Computed values

HSE06 run on Nb₂WMo₈(001) surface [C2/m], 13.6 Å slab finished: mean density of states in a window of roughly ±0.2 eV centred on EF = 0.586 states/eV per atom
MACE-MPA-0 (machine-learned potential) run on NbPtCu(11-20) surface [P-6m2], 8.6 Å slab finished: surface energy γ = 1.91 J m-2
SevenNet-0 (machine-learned potential) run on ZrCu₂Si₂(100) surface [I4/mmm], 9.3 Å slab finished: surface energy γ = 1.51 J m-2
r²SCAN+rVV10 run on Zr₃CoAl₃Sn₂ [P31m], neutral Co-on-Sn antisite defect, relative to the pure elements, supercell of 27 atoms finished: E_f = 0.46 eV
PBEsol run on MgZnSSe(10-10) surface [P6₃mc], 6.9 Å slab finished: calculated energy band gap = 2.25 eV
PBEsol run on Ir₄Zn₃Si [I4/mmm], neutral O interstitial defect, 32-atom host supercell finished: mean density of states in a window of roughly ±0.4 eV centred on EF = 0.343 states/eV per atom
HSE06 run on CoPTe [Pca2₁] (remark: doubtful: it includes the strain energy of another functional's geometry) finished: ΔEf = -0.28 eV per atom
PBEsol run on SrPd₂Ga₃ [P6/mmm] finished: c33 = 186.5 GPa, c44 = 41.66 GPa, VRH Poisson's ratio = 0.312